First-principles data

crystal & symmetry & theory & bulk modulus [GPa] \\
\hline
Sr$_{3}$SiO$_{5}$ & No. 130 & r2SCAN & 63 \\
Ni5Pt3 & P3m1 & r2SCAN & 218 \\
Ca10Ti9H4O26 & Pm & r2SCAN+U & 140 \\
Mg2ZnTeSe2 & Imm2 & r2SCAN+rVV10 & 51 \\
MoMgO$_{4}$ & No. 2 & r2SCAN & 60 \\
AlAu$_{2}$Co$_{2}$Ti$_{2}$ & No. 139 & r2SCAN & 150 \\
Ag$_{3}$CsSe$_{2}$ & No. 12 & r2SCAN+rVV10 & 36 \\
Sn$_{2}$TlCd$_{2}$Ni$_{6}$ & No. 166 & r2SCAN & 115 \\
SnNi$_{2}$Te$_{3}$ & No. 4 & r2SCAN & 83 \\
Mo$_{6}$HfS$_{14}$I$_{4}$Br$_{2}$Cl$_{6}$ & No. 12 & r2SCAN+D4 & 22 \\
TiZrTh$_{3}$N$_{5}$ & No. 8 & PBEsol & 183 \\
Ta$_{10}$BaC$_{9}$ & No. 123 & r2SCAN & 149 \\